[DFT (r2SCAN)] Sc3InO (Pm-3m) (remark: metallic, and in good metals electrons carry most of the heat): electronic thermal conductivity from the Wiedemann–Franz law at 300 K = 22 W/(m·K), bulk/shear modulus ratio = 1.55, longitudinal sound velocity = 6.23 km/s, transverse sound velocity = 3.67 km/s, average elastic wave velocity v_m = 4.07 km/s, T_D = 467 K, minimum lattice thermal conductivity κ_min = 1.1 W/(m·K)
[DFT (r2SCAN)] orthorhombic Al3Ru (Cmcm) (remark: metallic, and in good metals electrons carry most of the heat): electronic thermal conductivity from the Wiedemann–Franz law at 300 K = 25 W/(m·K), bulk/shear modulus ratio = 1.68, longitudinal sound velocity = 7.01 km/s, transverse sound velocity = 4.04 km/s, average elastic wave velocity v_m = 4.48 km/s, T_D = 541 K, minimum lattice thermal conductivity κ_min = 1.4 W/(m·K)